DFT (r2SCAN) predicts that the neutral V_Nb defect in tetragonal Nb4NiGa [P4/mcc, tetragonal] (24-atom simulation cell) has an average outward movement of the atoms coordinating the defect site of -0.133 Å and a largest atomic shift in the host crystal of 0.296 Å. hybrid DFT (HSE06) predicts that the neutral V_O defect (site 2 of 4) in tetragonal ordered Ta0.5Nb0.5O2 [I4_1, tetragonal] (24-atom simulation cell) has an average outward movement of the atoms coordinating the defect site of -0.048 Å and a largest atomic shift in the host crystal of 0.450 Å. DFT (r2SCAN) predicts that the neutral V_Ba defect in tetragonal BaRh2P2 [I4/mmm, tetragonal] (25-atom simulation cell) has an average outward movement of the atoms coordinating the defect site of -0.035 Å and a largest atomic shift in the host crystal of 0.241 Å. DFT (r2SCAN) gives the neutral V_Pt defect (next to 8 Ni and 4 Pt) in monoclinic Fe2Pt5Ni5 [C2/m, monoclinic] (36-atom simulation cell) an average outward movement of the atoms coordinating the defect site of -0.045 Å and a largest atomic shift in the host crystal of 0.109 Å. DFT (r2SCAN) gives the neutral V_Pt defect (site 4 of 4) in tetragonal CoPt9Cu2 [P4/mmm, tetragonal] (48-atom simulation cell) an average outward movement of the atoms coordinating the defect site of -0.054 Å and a largest atomic shift in the host crystal of 0.094 Å. DFT (r2SCAN) gives the neutral Zn_Pd defect in tetragonal SrPdZnGa2 [I-4m2, tetragonal] (25-atom simulation cell) an average outward movement of the atoms coordinating the defect site of 0.030 Å and a largest atomic shift in the host crystal of 0.102 Å. DFT-PBEsol predicts that a neutral Cs vacancy in CsBaIrH6 [F-43m] (72-atom cell) has an average outward movement of the atoms coordinating the defect site of -0.073 Å and a largest atomic shift in the host crystal of 0.173 Å. DFT (r2SCAN) predicts that a neutral Co-on-Sn antisite in SnCo3Ge2 [P6/mmm] (36-atom cell) has an average outward movement of the atoms coordinating the defect site of -0.090 Å and a largest atomic shift in the host crystal of 0.090 Å. HSE06+D3 gives a neutral Se-on-Pt antisite (next to 6 S) in Sn2Pt2S5Se3 [P3m1] (36-atom cell) an average outward movement of the atoms coordinating the defect site of 0.128 Å and a largest atomic shift in the host crystal of 0.141 Å. DFT (r2SCAN) predicts that the neutral V_O defect (site 2 of 3) in tetragonal Ba2LaTi2O7 [I4/mmm, tetragonal] (24-atom simulation cell) has an average outward movement of the atoms coordinating the defect site of 0.087 Å and a largest atomic shift in the host crystal of 0.087 Å. DFT (r2SCAN) gives the neutral V_Hf defect in orthorhombic Hf2ZrTiSi8 [C222, orthorhombic] (24-atom simulation cell) an average outward movement of the atoms coordinating the defect site of -0.071 Å and a largest atomic shift in the host crystal of 0.241 Å. r2SCAN+D3(BJ) predicts that a neutral Te vacancy (site 2 of 2) in Hf5S2Se6Te2 [P3m1] (45-atom cell) has an average outward movement of the atoms coordinating the defect site of 0.269 Å and a largest atomic shift in the host crystal of 0.315 Å. DFT (r2SCAN) predicts that the neutral V_Sb defect (site 1 of 4) in monoclinic ordered InAs0.2Sb0.8 [Cm, monoclinic] (30-atom simulation cell) has an average outward movement of the atoms coordinating the defect site of -0.288 Å and a largest atomic shift in the host crystal of 0.963 Å. DFT (r2SCAN) gives the neutral V_Ni defect in tetragonal Rh4Ni [I4/mmm, tetragonal] (25-atom simulation cell) an average outward movement of the atoms coordinating the defect site of -0.020 Å and a largest atomic shift in the host crystal of 0.035 Å. DFT-PBEsol gives the neutral V_Au defect in tetragonal Ba2AuSb [P4/mmm, tetragonal] (32-atom simulation cell) an average outward movement of the atoms coordinating the defect site of 0.120 Å and a largest atomic shift in the host crystal of 0.133 Å. DFT (r2SCAN) gives a neutral Pd vacancy in PdTe2 [Pnma] (24-atom cell) an average outward movement of the atoms coordinating the defect site of -0.012 Å and a largest atomic shift in the host crystal of 0.116 Å.